First-principles data

According to MGGAC, Br2Ca2HgO2 in C2/m has a calculated band-gap energy of 3.9 eV.
According to RS-DDH, Li2SSe2Si in Cmc2_1 has a calculated band-gap energy of 3.8 eV.
According to HSE06, Cu2GeSTe2 in Imm2 (shear strain of +1.5% between the [100] and [010] directions) has a calculated band-gap energy of 0.0 eV.
At the r2SCAN level, AsB3InP3 in Cm (pressure: 2 GPa) (remark: doubtful: the gap is so narrow that the bands may be crossed or inverted) shows a calculated band-gap energy of 0.0 eV.